{"formula": "gas-phase reaction HCl → Cl + H", "xc": "a collision-limit estimate on PBE0-D3(BJ) with Lindemann falloff", "remark": "not checked against measurements", "log10 of the upper limit to the rate constant in s⁻¹ at 300 °C in 100 Pa of N2": -31.2}
{"formula": "gas-phase reaction NO → N + O", "xc": "a collision-limit estimate on CCSD(T)//PBE0-D3(BJ) with Lindemann falloff", "remark": "not checked against measurements", "log10 of the upper limit to the rate constant in s⁻¹ at 300 °C in 100 Pa of N2": -48.4}
{"formula": "gas-phase reaction AlBr2Cl → AlBrCl + Br", "xc": "a collision-limit estimate on ωB97M-V//PBE0-D3(BJ) with Lindemann falloff", "remark": "not checked against measurements", "log10 of the upper limit to the rate constant in s⁻¹ at 300 °C in 100 Pa of N2": -23.3}
{"formula": "gas-phase reaction Al(C2H5)2(CH3) → Al(C2H5)2 + CH3", "xc": "a collision-limit estimate on PBE0-D3(BJ) with Lindemann falloff", "remark": "not checked against measurements", "log10 of the upper limit to the rate constant in s⁻¹ at 300 °C in 100 Pa of N2": -12.4}
{"formula": "gas-phase reaction Rh(MeCp)(chd) → Rh(chd) + MeCp", "case": "chd: 1,3-cyclohexadiene", "xc": "a collision-limit estimate on PBE0-D3(BJ) with Lindemann falloff", "remark": "not checked against measurements; a structure keeps a stray imaginary mode", "log10 of the upper limit to the rate constant in s⁻¹ at 300 °C in 100 Pa of N2": -18.0}
{"formula": "gas-phase reaction AlH(CH3)Br → Al(CH3)Br + H", "xc": "a collision-limit estimate on PBE0-D3(BJ) with Lindemann falloff", "remark": "not checked against measurements", "log10 of the upper limit to the rate constant in s⁻¹ at 300 °C in 100 Pa of N2": -13.6}
{"formula": "the gas-phase reaction AlH(N(CH3)2)2 → Al(N(CH3)2)2 + H", "xc": "a collision-limit estimate on r2SCAN-D4//PBE0-D3(BJ) with Lindemann falloff", "remark": "not checked against measurements", "log10 of the upper limit to the rate constant in s⁻¹ at 300 °C in 100 Pa of N2": -14.8}
{"formula": "gas-phase reaction AlF2I → AlF2 + I", "xc": "a collision-limit estimate on ωB97M-V//PBE0-D3(BJ) with Lindemann falloff", "remark": "not checked against measurements", "log10 of the upper limit to the rate constant in s⁻¹ at 300 °C in 100 Pa of N2": -17.2}
{"formula": "the gas-phase reaction Ti(CH3)Cl3 → TiCl3 + CH3", "xc": "a collision-limit estimate on ωB97M-V//PBE0-D3(BJ) with Lindemann falloff", "remark": "not checked against measurements", "log10 of the upper limit to the rate constant in s⁻¹ at 300 °C in 100 Pa of N2": -1.9}
{"formula": "gas-phase reaction C2H6 → 2 CH3", "xc": "a collision-limit estimate on ωB97M-V//PBE0-D3(BJ) with Lindemann falloff", "remark": "not checked against measurements", "log10 of the upper limit to the rate constant in s⁻¹ at 300 °C in 100 Pa of N2": -17.4}
{"formula": "gas-phase reaction Al(N(CH3)2)2(MeCp) → Al(N(CH3)2)2 + MeCp", "xc": "a collision-limit estimate on ωB97M(2)//PBE0-D3(BJ) with Lindemann falloff", "remark": "not checked against measurements", "log10 of the upper limit to the rate constant in s⁻¹ at 300 °C in 100 Pa of N2": -8.3}
{"formula": "gas-phase reaction Ni(Me-amd)2 → Ni(Me-amd)(CH3) + CH3NCNCH3", "case": "Me-amd: N,N'-dimethylacetamidinate", "xc": "transition-state theory on ωB97M(2)//PBE0-D3(BJ) with Lindemann falloff", "remark": "the same calculation in ωB97M-V missed its lab check on main-group rates; the saddle lies below the separated products; far from the other functionals; a ground state's spin is unsure; a bond opens before this saddle, over an unknown barrier; the products need a change of spin", "log10 of the upper limit to the rate constant in s⁻¹ at 300 °C in 100 Pa of N2": -4.7}
{"formula": "gas-phase reaction Al(MeCp)(CH3)2 → Al(CH3)2 + MeCp", "xc": "a collision-limit estimate on r2SCAN-D4//PBE0-D3(BJ) with Lindemann falloff", "remark": "not checked against measurements", "log10 of the upper limit to the rate constant in s⁻¹ at 300 °C in 100 Pa of N2": -8.3}
{"formula": "gas-phase reaction SiCl3CH2CHCH2 → SiCl3CHCHCH2 + H", "xc": "a collision-limit estimate on ωB97M(2)//PBE0-D3(BJ) with Lindemann falloff", "remark": "not checked against measurements", "log10 of the upper limit to the rate constant in s⁻¹ at 300 °C in 100 Pa of N2": -16.3}
{"formula": "gas-phase reaction Al(iPr-amd)I2 → AlI2 + iPr-amd", "case": "iPr-amd: N,N'-diisopropylacetamidinate", "xc": "a collision-limit estimate on r2SCAN-D4//PBE0-D3(BJ) with Lindemann falloff", "remark": "not checked against measurements", "log10 of the upper limit to the rate constant in s⁻¹ at 300 °C in 100 Pa of N2": -23.0}
{"formula": "gas-phase reaction SiHBr3 → SiBr3 + H", "xc": "a collision-limit estimate on r2SCAN-D4//PBE0-D3(BJ) with Lindemann falloff", "remark": "not checked against measurements", "log10 of the upper limit to the rate constant in s⁻¹ at 300 °C in 100 Pa of N2": -16.0}
{"formula": "gas-phase reaction CH2CCH2 → CH2CCH + H", "xc": "a collision-limit estimate on PBE0-D3(BJ) with Lindemann falloff", "remark": "not checked against measurements", "log10 of the upper limit to the rate constant in s⁻¹ at 300 °C in 100 Pa of N2": -17.3}
{"formula": "the gas-phase reaction Mo(CH2CHCH2)Cp(CO)2 → MoCp(CO)2 + CH2CHCH2", "xc": "a collision-limit estimate on CCSD(T)//PBE0-D3(BJ) with Lindemann falloff", "remark": "not checked against measurements; a ground state's spin is unsure; the program warned about an electronic state", "log10 of the upper limit to the rate constant in s⁻¹ at 300 °C in 100 Pa of N2": -11.7}
{"formula": "the gas-phase reaction Ni(acac)2 → Ni(CH3C(O)CHCO)(acac) + CH3", "case": "acac: acetylacetonate", "xc": "a collision-limit estimate on PBE0-D3(BJ) with Lindemann falloff", "remark": "not checked against measurements; a ground state's spin is unsure", "log10 of the upper limit to the rate constant in s⁻¹ at 300 °C in 100 Pa of N2": -8.1}
{"formula": "gas-phase reaction Al(N(CH3)2)2I → Al(N(CH3)2)I + N(CH3)2", "xc": "a collision-limit estimate on ωB97M-V//PBE0-D3(BJ) with Lindemann falloff", "remark": "not checked against measurements", "log10 of the upper limit to the rate constant in s⁻¹ at 300 °C in 100 Pa of N2": -14.7}
{"formula": "gas-phase reaction Al(C2H5)2I → Al(C2H5)(CH2)I + CH3", "xc": "a collision-limit estimate on ωB97M-V//PBE0-D3(BJ) with Lindemann falloff", "remark": "not checked against measurements", "log10 of the upper limit to the rate constant in s⁻¹ at 300 °C in 100 Pa of N2": -12.4}
{"formula": "gas-phase reaction Mo(PhEt)2 → Mo(PhEt) + PhEt", "case": "PhEt: ethylbenzene", "xc": "a collision-limit estimate on ωB97M(2)//PBE0-D3(BJ) with Lindemann falloff", "remark": "not checked against measurements", "log10 of the upper limit to the rate constant in s⁻¹ at 300 °C in 100 Pa of N2": -14.7}
{"formula": "gas-phase reaction AlHCl2 → AlCl2 + H", "xc": "a collision-limit estimate on ωB97M(2)//PBE0-D3(BJ) with Lindemann falloff", "remark": "not checked against measurements", "log10 of the upper limit to the rate constant in s⁻¹ at 300 °C in 100 Pa of N2": -19.1}
{"formula": "gas-phase reaction Al(CH3CH(CH2)CH3)2(Me-amd) → Al(CH3CH(CH2)CH3)(Me-amd) + CH3CH(CH2)CH3", "case": "Me-amd: N,N'-dimethylacetamidinate", "xc": "a collision-limit estimate on r2SCAN-D4//PBE0-D3(BJ) with Lindemann falloff", "remark": "not checked against measurements", "log10 of the upper limit to the rate constant in s⁻¹ at 300 °C in 100 Pa of N2": -7.4}
{"formula": "gas-phase reaction CHCCHCCF2 → CHCCCCF2 + H", "xc": "a collision-limit estimate on CCSD(T)//PBE0-D3(BJ) with Lindemann falloff", "remark": "not checked against measurements", "log10 of the upper limit to the rate constant in s⁻¹ at 300 °C in 100 Pa of N2": -14.8}
{"formula": "the gas-phase reaction CoH(PF3)4 → CoH(PF3)3 + PF3", "xc": "a collision-limit estimate on ωB97M-V//PBE0-D3(BJ) with Lindemann falloff", "remark": "not checked against measurements", "log10 of the upper limit to the rate constant in s⁻¹ at 300 °C in 100 Pa of N2": 3.6}
{"formula": "the gas-phase reaction AlHI2 → AlHI + I", "xc": "a collision-limit estimate on r2SCAN-D4//PBE0-D3(BJ) with Lindemann falloff", "remark": "not checked against measurements", "log10 of the upper limit to the rate constant in s⁻¹ at 300 °C in 100 Pa of N2": -17.0}
{"formula": "gas-phase reaction Al(CH3)2Cp → Al(CH3)Cp + CH3", "xc": "a collision-limit estimate on PBE0-D3(BJ) with Lindemann falloff", "remark": "not checked against measurements", "log10 of the upper limit to the rate constant in s⁻¹ at 300 °C in 100 Pa of N2": -10.1}
{"formula": "gas-phase reaction NbOCl3 → NbOCl2 + Cl", "xc": "a collision-limit estimate on ωB97M(2)//PBE0-D3(BJ) with Lindemann falloff", "remark": "not checked against measurements", "log10 of the upper limit to the rate constant in s⁻¹ at 300 °C in 100 Pa of N2": -22.9}
{"formula": "gas-phase reaction Al(N(CH3)2)2(Me-amd) → Al(N(CH3)2)2 + Me-amd", "case": "Me-amd: N,N'-dimethylacetamidinate", "xc": "a collision-limit estimate on PBE0-D3(BJ) with Lindemann falloff", "remark": "not checked against measurements", "log10 of the upper limit to the rate constant in s⁻¹ at 300 °C in 100 Pa of N2": -22.6}
{"formula": "gas-phase reaction [CH3][N]1[SiH]2[N]([CH3])[C]12[CH3] → [CH3][N]1[Si]2[N]([CH3])[C]12[CH3] + H", "xc": "a collision-limit estimate on CCSD(T)//PBE0-D3(BJ) with Lindemann falloff", "remark": "not checked against measurements", "log10 of the upper limit to the rate constant in s⁻¹ at 300 °C in 100 Pa of N2": -11.2}
{"formula": "gas-phase reaction HN(CH3)2 → CH3NHCH2 + H", "xc": "a collision-limit estimate on r2SCAN-D4//PBE0-D3(BJ) with Lindemann falloff", "remark": "not checked against measurements", "log10 of the upper limit to the rate constant in s⁻¹ at 300 °C in 100 Pa of N2": -15.9}